{"formula": "monoclinic Na₄CaSi₂Te₆", "sg": "C2", "xc": "r2SCAN+rVV10", "ΔE_f [eV per atom]": -0.93}
{"formula": "orthorhombic Gd₃O₄Br", "sg": "Cmcm", "xc": "r2SCAN", "ΔE_f [eV per atom]": -3.52}
{"formula": "rhombohedral Fr₂AmTe₃O₁₂", "sg": "R3̄m", "xc": "r2SCAN", "ΔE_f [eV per atom]": -1.64}
{"formula": "BaCa2Pd2", "sg": "C2/m", "xc": "r2SCAN", "ΔE_f [eV per atom]": -0.51}
{"formula": "monoclinic Cu₅Au₂Zn₂", "sg": "C2", "xc": "r2SCAN", "ΔE_f [eV per atom]": -0.08}
{"formula": "monoclinic Na₂PuO₃", "sg": "C2/c", "xc": "r2SCAN+U", "ΔE_f [eV per atom]": -2.63}
{"formula": "hexagonal CaRh₆SbAs₃", "sg": "P6̄m2", "xc": "r2SCAN", "ΔE_f [eV per atom]": -0.67}
{"formula": "orthorhombic HfCuAl", "sg": "Amm2", "xc": "r2SCAN", "ΔE_f [eV per atom]": -0.38}
{"formula": "monoclinic BaCaGaGeN", "sg": "P2₁/m", "xc": "r2SCAN", "ΔE_f [eV per atom]": -0.75}
{"formula": "Na2SrUTe4", "sg": "I-4m2", "xc": "r2SCAN+rVV10", "ΔE_f [eV per atom]": -1.30}
{"formula": "triclinic Eu₂AmMoO₆", "sg": "P1̄", "xc": "r2SCAN+U", "ΔE_f [eV per atom]": -2.93}
{"formula": "Na2WS4", "sg": "I-42m", "xc": "r2SCAN+rVV10", "ΔE_f [eV per atom]": -0.93}
{"formula": "orthorhombic Cs₅PS₄Cl₂", "sg": "Amm2", "xc": "r2SCAN+rVV10", "ΔE_f [eV per atom]": -1.53}
{"formula": "tetragonal Y₂RuRh", "sg": "P4/mmm", "xc": "r2SCAN", "ΔE_f [eV per atom]": -0.60}
{"formula": "tetragonal Sr₂Cu₃GaSn₄", "sg": "P4̄m2", "xc": "r2SCAN", "ΔE_f [eV per atom]": -0.37}
{"formula": "Nb12PtGa3", "sg": "Pmmm", "xc": "r2SCAN", "ΔE_f [eV per atom]": -0.31}
{"formula": "monoclinic Ag₂CuMnO₄", "sg": "P2/m", "xc": "r2SCAN+U", "ΔE_f [eV per atom]": -0.98}
{"formula": "monoclinic Y₂Pt", "sg": "C2/m", "xc": "r2SCAN", "ΔE_f [eV per atom]": -0.95}
{"formula": "cubic YNi₄Zn", "sg": "F4̄3m", "xc": "r2SCAN", "ΔE_f [eV per atom]": -0.34}
{"formula": "tetragonal Ba₂Mg₄AgIn₃", "sg": "P4̄m2", "xc": "r2SCAN", "ΔE_f [eV per atom]": -0.32}
{"formula": "NbIrCuGa", "sg": "F-43m", "xc": "r2SCAN", "ΔE_f [eV per atom]": -0.39}
{"formula": "orthorhombic Cs₂TiO(P₂O₇)", "sg": "P2₁2₁2₁", "xc": "r2SCAN", "ΔE_f [eV per atom]": -2.68}
{"formula": "tetragonal BaCo₄Sn₆", "sg": "I4̄2m", "xc": "r2SCAN", "ΔE_f [eV per atom]": -0.05}
{"formula": "tetragonal Zr₂Ru₅InSi₂", "sg": "P4/mbm", "xc": "r2SCAN", "ΔE_f [eV per atom]": -0.68}